cubic indium phosphide in F-43m was studied in RPBE, where its electronic permittivity equals 11.8. As measured, it has an electronic permittivity of 9.52 (300 K).
Tm2CdS4 thiospinel was studied in HSEsol, where its volume equals 23.9 Å³/atom.